amorphous InGaZnO4 (a-InGaZnO4), O atom (bonded to 2 In and 2 Zn at 1.93 to 2.25 Å), pristine, quenched model 7 by r2SCAN with semicore states (remark: such values missed their lab check; a learned potential made the glass) -> quadrupole coupling C_Q of ¹⁷O 1.82 MHz